## tetragonal Nb₅S₄(101) surface [I4/m, #87], d_slab = 6.2 Å
PET-MAD-S 1.6 (machine-learned potential) results
surface energy γ: 1.46 J m⁻²

## Pb3TeO4I2 [Amm2], (010) surface, 5.7 Å film
HISS+SOC results
remark: doubtful: it includes the strain energy of another functional's geometry
surface energy γ: 0.32 J m⁻²